The reaction C6H6N* + H* → aniline at a full inhibitor layer of aniline (bound by aniline + OH* → C6H6N* + H2O; 4.2 per nm²) on native copper oxide modeled as Cu₂O(100) with 5.6 bridging OH nm⁻² (1.43 nm² cell) was studied in transition-state theory on rev-vdW-DF2//r2SCAN+rVV10 (remark: r2SCAN+rVV10 missed its lab check on layers' densities and losses; a higher saddle may lie on the way), where its Arrhenius activation energy for the forward reaction (250 °C) equals 1.24 eV and its log10 of the forward rate coefficient in s⁻¹ at 250 °C equals 1.1.
wurtzite AlN with Zn on 8.33% of the cation sites and Si on 8.33% of the cation sites (stress-free, one quasi-random Al40Zn4Si4N48 cell) was studied in PBEsol, where its basal-plane static dielectric constant at fixed strain equals 8.66 and its κ_33 (static, fixed strain) equals 10.23.
Within r2SCAN+rVV10, a freestanding MoS₂ monolayer with adsorbed CO₂ (coverage 0.72 per nm², intact) (remark: not checked against measurements) is found to have an E_slab+ads − E_slab − E_ads,free of -0.18 eV.
Within rev-vdW-DF2, the reaction Ru(chd)(CO)3* → Ru(chd)(CO)2* + CO* on Ru/Si-terminated CsCl-type RuSi(110) precovered with 12.9 Si per nm² (1.7 nm² cell, chd: 1,3-cyclohexadiene) (remark: this method missed its lab check on clean surfaces' barriers; the clean surface's value is doubtful; it binds differently on the clean surface) is found to have a transition-state destabilisation relative to the clean surface, both energies referenced to the gas (positive = less stable) of 0.60 eV.
Within PBE0-D3(BJ), the gas-phase reaction SnMeCl3 → SnCl3 + Me is found to have a BDE at 298 K of 275.5 kJ/mol and a reaction entropy ΔS_r (298 K, 1 bar) of 156 J/(mol K).
Within r2SCAN on r2SCAN+rVV10 geometries, a Mg atom (in C6H18HfMgN3O; bonded to O and N, and to 2 O of the surface) of the adsorbed product of the step Mg-O-H* + Hf(NMe2)4 → Mg-O-Hf(NMe2)3* + HNMe2 (earlier: MgCp2 binds at O-H and loses Cp as CpH, then H2O replaces the grafted group's Cp with OH, releasing CpH) on α-cristobalite SiO₂(101) surface with 4.9 single silanol groups per nm² (coverage 0.61 per nm²) (remark: the product may have lower forms) is found to have a ground-state QTAIM charge of Mg of 1.67 e, a q_Bader(Mg) with the core hole (hole charge included) of 2.28 e and a change in adsorbate Bader electron population from the ground state to the core-hole state (overestimates electron transfer) of 0.18.
Within RPBE//rev-vdW-DF2, CH3CH adsorbed on Al/Sc-terminated Al3Sc(111) (remark: the same calculation in rev-vdW-DF2 missed its lab check) is found to have an E_f (vs. CH₄(g), H₂(g)) of 1.78 eV.
Within HSE06 on r2SCAN geometries, an O atom (bonded to 2 In and 1 Zn; to 2 In and 2 Zn without the defect; 3.19 Å from the defect) at an O vacancy (charge +2; the missing O was bonded to 1 In, 1 Ga and 1 Zn; nearest metals Ga at 2.2 Å, In at 2.3 Å, Zn at 2.3 Å, Zn at 2.7 Å and Zn at 3.2 Å) in amorphous InGaZnO4 (cooled at 3 K/ps) (remark: such values missed their lab check; a learned potential made the glass) is found to have a ¹⁷O QCC (C_Q) of 4.58 MHz.
As on Si's site in GeSi3 [P-4m2] (an ordered alloy, on the 2g site with 2 Si + 2 Ge neighbours at a mean 2.38 Å, in the growth that favours it most, with chemical potentials relative to the elements of -0.24 eV for As and 0 eV for Si) was studied in r2SCAN with HSE06 band edges + a hydrogenic model with r2SCAN's band mass (remark: not checked against measurements), where its charge-state 0 formation energy (E_F at the VB maximum) equals 0.80 eV.
Within r²SCAN, NiSi [Pnma] (MnP-type structure, axes b < a < c, in tension along [001], other stresses relaxed) is found to have a minimum eigenvalue of the acoustic tensor at 12.5% tensile strain of 17.3 GPa.
Within RPBE on r2SCAN+rVV10 geometries, one Ag atom on free-standing monolayer h-BN with a four-atom hole (one N and its three neighbours) whose 6 rim atoms are replaced by O (remark: not checked against measurements) is found to have an activation energy for penetration of the sheet from the site where it lands of 1.27 eV.
Within HSE06+rVV10 on r2SCAN+rVV10 geometries, one Ir atom on free-standing monolayer 1T-HfSe2 with one Se vacancy in the upper face (remark: not checked against measurements; may not be converged; leaving the opening costs more) is found to have a permeation barrier through the sheet from the upper side, relative to the adsorption site where the atom lands of 1.34 eV and a penetration barrier from below, relative to the landing site of 1.07 eV.